Calculated properties

hexagonal SnNi3 (P6_3/mmc) / WC / mean density of states in a window of roughly ±0.2 eV centred on EF: 0.615 states/eV per atom
tetragonal Sn4PbS5 (I4), neutral sulfur monovacancy (V_{S}) (next to 1 Pb and 5 Sn), 30-atom cell / r2SCAN meta-GGA / average displacement of first-nearest-neighbor atoms away from the defect site: -0.167 Å
trigonal Zn2CdSe3(10-10) surface (P31m), 12.2 Å film / HSE06 hybrid DFT / specific surface energy: 0.28 J/m²
monoclinic silver iron oxide(001) surface (C2/c), 5.0 Å film / HSE06 hybrid DFT / IP: 5.71 eV
orthorhombic (pentafluorophenyl)silver(I) (Cmcm), boron on the carbon site (B_{C}) (site 1 of 4), 4.17% B / DFT-LDA (remark: doubtful: the moment doesn't fit the electron count, so bands are partly filled on this k-mesh) / M_tot per cell: 0.868 μB / largest single-site spin moment (m_max): 0.149 μB
CrMnNi4 (Amm2) / MEAM (force field) (remark: doubtful: the cell and its end members may not have kept one structure) / mixing energy relative to CrNi5 and CrMn5 in the Amm2 structure: -48.36 meV/atom
PtPdAgGa (P4mm) / HSE06 hybrid DFT / bulk modulus K: 149 GPa
Zn2Ga2Al3 (C2/m), (100) surface, 5.7 Å film / HSE06 hybrid DFT / calculated energy band gap: 0.00 eV
TeSe2 (C2), sheet, 3 layers / GW (G₀W₀@r²SCAN) / calculated smallest valence-to-conduction band gap at the same k-point: 2.412 eV
HoVO4 (I41/amd), (100) surface, 7.1 Å film / DFT (PBEsol) / magnetization M: 0.67 μB/atom
orthorhombic InCaSrN (Cmcm), barium on the calcium site (Ba_{Ca}), 1 in 8 / r2SCAN meta-GGA / a: 3.664 Å / cell parameter along the b axis: 21.53 Å / c: 5.043 Å / avg. dopant–NN distance (4 neighbors): 2.687 Å / relative change in volume per atom: 1.939 %
tetragonal AuZr4Ge (P4/mcc), aluminum on the germanium site (Al_{Ge}), 1 in 4 / DFT (PBEsol) / substitutional energy: 1.29 eV
Ba2FeTaO6 (P4/mmm), S substituting for O (next to 2 Ta), 1 in 24 / HSE12s (remark: not the ground state) / mean density of states in a window of roughly ±0.4 eV centred on EF: 0.000 states/eV per atom / largest single-site spin moment (m_max): 4.246 μB
triclinic ZnHgCd3S5 (P1) / DFT (PBEsol) / calculated largest spacing between adjacent energy levels near the Fermi level: 0.715 eV / calculated ε(lowest unoccupied) − ε(highest occupied): 0.715 eV
orthorhombic NiCuRuW (Pmmm) / r2SCAN meta-GGA / isotropic aggregate VS: 2.696 km s⁻¹ / θD from the mean sound velocity: 385.0 K
cubic RbCs2AsF6 (Fm-3m) / r2SCAN meta-GGA / a: 9.431 Å
cubic RuLaK2O6 (Fm-3m) / r2SCAN meta-GGA / a: 8.489 Å
B2 TiRu (Pm-3m), Rh substituting for Ru, 1 in 16 / vdW-DF-cx (remark: doubtful: it includes the strain energy of another functional's geometry) / substitutional energy: -0.06 eV
monoclinic NaH3N2C2O3 (P2_1/m), fluorine on the oxygen site (F_{O}) (site 1 of 3), 1 in 12 / r²SCAN+D4 / calculated largest spacing between adjacent energy levels near the Fermi level: 1.346 eV / calculated ε(lowest unoccupied) − ε(highest occupied): 1.346 eV
hexagonal SnCu2Zr(10-10) surface (P6_3/mmc), 11.1 Å film / r2SCAN meta-GGA / mean nearest-neighbour (NN) spacing: 2.560 Å / vertical distance between the film's topmost and bottommost nuclei: 9.802 Å / minimum nearest-neighbour distance: 2.387 Å
Ta13Cr3 (Amm2), neutral Ta vacancy (site 3 of 7), 32-atom cell / vdW-DF2 / mean density of states in a window of roughly ±0.4 eV centred on EF: 1.157 states/eV per atom
ZrSnS2Se2 (Cc), Sb substituting for Sn, 1 in 4 / AM05 (remark: doubtful: it includes the strain energy of another functional's geometry) / substitutional energy: 0.44 eV
monoclinic SnIn2Br2I2(010) surface (C2/m), 10.8 Å film / PET-OMat-S (machine-learned potential) / specific surface energy: 0.14 J/m²
orthorhombic PdNaKS2 (Cmc2_1) / HSE06 hybrid DFT / volume: 22.5 A^3/atom
titanite-type CaGe2O5 (C2/c), selenium on the germanium site (Se_{Ge}) (6-fold site), 1 in 8 / r2SCAN meta-GGA / a: 6.615 Å / cell parameter along the b axis: 8.851 Å / c: 6.962 Å / avg. dopant–NN distance (6 neighbors): 2.029 Å / relative change in volume per atom: 2.495 %
Ba5Bi2P (P-1), neutral Bi-on-P antisite, 32-atom cell / HSE06 hybrid DFT / mean density of states in a window of roughly ±0.4 eV centred on EF: 0.471 states/eV per atom
monoclinic gold(III) phosphate (C2/c), platinum on the gold site (Pt_{Au}), 1 in 6 / DFT-LDA / M_tot per cell: 1 μB / largest single-site spin moment (m_max): 0.503 μB
monoclinic Fe4Cs7F15 (P2_1/c) / LDA+U / largest single-site spin moment (m_max): 3.725 μB
Ca5Bi3O12 (P-62m), neutral Bi interstitial, 40-atom cell / r2SCAN meta-GGA / maximum atomic displacement in the host lattice: 0.246 Å
NbW3Mo2C3 (P3m1), Mn substituting for Nb, 1 in 4 / MACE-MPA-0 (machine-learned potential) / substitutional energy: 1.04 eV
tetragonal NiBa2N2(001) surface (I4/mmm), 12.6 Å film / BEEF-vdW / WF: 2.19 eV
orthorhombic NbK3O2S2(110) surface (Fmm2), 17.2 Å film / HSE06 hybrid DFT / calculated smallest valence-to-conduction band gap at the same k-point: 3.813 eV